Crystal & Case & Method & Remark & EB(As 3d5/2) (adsorbate-free surface E_vac = 0, calibrated to one experimental line) [eV] \\
\hline
clean GaAs(110) & surface As atom (bonded to Ga, and to N of the adsorbate; 0.1 Å above the adsorbate-free surface's top heavy atom) beside reacted NF3 (split into FN (on As and Ga) and 2 × F (on Ga)), areal coverage of 0.74 per square nanometer & HSE06 ΔSCF on r2SCAN+rVV10 geometries & its lab check passed, but had no case like this; its calibration, in a metal, may not carry over; other products may be lower; less sure, as electrons probably drifted into a level that the hole pulls down & 46.74 \\